First-principles data

| formula | symmetry | functional | result |
|---|---|---|---|
| Li2Mn3Co3NiGe3 | Imm2 | r²SCAN | highest magnetic moment on any atom 3.44 μ_B; magnetization 1.04 T; absolute value of the spin polarization at EF 4 %; lowest energy among non-FM spin configurations, referenced to FM 13 meV per magnetic atom |
| orthorhombic Fe-Co-Ni compound FeCo3Ni2 | Cmmm | r²SCAN | highest magnetic moment on any atom 3.00 μ_B; magnetization 1.73 T; absolute value of the spin polarization at EF 70 %; lowest energy among non-FM spin configurations, referenced to FM 95 meV per magnetic atom |
| orthorhombic HNiO2 | Pnma | r²SCAN+U | highest magnetic moment on any atom 1.06 μ_B; magnetization 0.38 T; absolute value of the spin polarization at EF 100 %; lowest energy among non-FM spin configurations, referenced to FM 12 meV per magnetic atom |
| Mg2TiCl6 | P-31m | r²SCAN+U+rVV10 | highest magnetic moment on any atom 1.57 μ_B; magnetization 0.00 T; lowest energy among non-FM spin configurations, referenced to FM -1 meV per magnetic atom |